Computed values

We ran r²SCAN on HfFeB3 (No. 63) and found that its magnitude of the spin contribution to the iron magnetic moment in the presence of SOC is 2.14 Bohr magnetons.
When CaY2ZrAs4 (No. 10) is calculated with r²SCAN, the Y 4d PDOS per atom integrated over occupied states is 2.0, the Zr 4d PDOS per atom integrated over occupied states is 2.7, the As 4s PDOS per atom integrated over occupied states is 1.6, the band center ε_4s − EF of occupied As states is -10.36 eV, the As 4p PDOS per atom integrated over occupied states is 4.1 and the band center ε_4p − EF of occupied As states is -2.25 eV.
When V2O3F3 (No. 1) is calculated with r2SCAN+U, the electron effective mass me* at 3° to [1−10] is 5.0 mₑ, the electron effective mass me* at 8° to [11−1] is 9.1 mₑ and the electron effective mass me* at 27° to [110] is 31 mₑ.
We ran r²SCAN on CaRhAl (No. 62) and found that its shear modulus of elasticity is 29.0 GPa, its Young's modulus of elasticity is 77.9 GPa, its negative ratio of transverse to axial strain is 0.34, its mass density is 4.86 g cm⁻³, its hydrostatic bulk modulus is 83.1 GPa and its elastic anisotropy index Aᵁ is 1.0.